{"formula": "Mg4ZnCdO6", "sg": "C2, no. 5", "xc": "PBEsol+D3(BJ)", "remark": "doubtful: it includes the strain energy of another functional's geometry", "energy of mixing from Mg2ZnO3 and Mg2CdO3 in the C2/c structure [meV/atom]": 9.720}